## cubic Au (space group Fm-3m), S substituting for Au at an intrinsic stacking fault (ISF) on (111)
RPBE on rescaled r2SCAN geometries (VASP) results
remark: not checked against measurements; a lower structure may be missing
segregation energy (on the site nearest the fault plane, negative if bound): -0.112 eV

## CdSe (space group P63mc), Na on Cd's site at the I2 stacking fault on (0001), charge -1
HSE06 on r2SCAN geometries (VASP) results
remark: not checked against measurements; uncertain by about 0.01 eV from the potential step across the fault
segregation energy (on the site nearest the fault plane, negative if bound, from the side of the polar fault on which the guest's energy is lower): 0.033 eV
segregation energy (on the lowest site near the fault, negative if bound, from the side of the polar fault on which the guest's energy is lower): 0.008 eV

## cubic GaP (space group F-43m), substitutional Sb solute on the Ga site at a coherent (111) twin boundary, a rotation twin, charge 0
r2SCAN (VASP) results
remark: not checked against measurements
segregation energy (on the site nearest the fault plane, negative if bound): -0.067 eV
segregation energy (on the lowest site near the fault, negative if bound): -0.207 eV
change in the fault energy per 1% of sites (of the Ga sites, estimated for a dilute random solution): -2.5 mJ/m²

## Pt (space group Fm-3m), Re on Pt's site at the coherent twin boundary on (111)
r2SCAN results
remark: not checked against measurements; the reference site may not be converged
segregation energy (on the site nearest the fault plane, negative if bound): -0.071 eV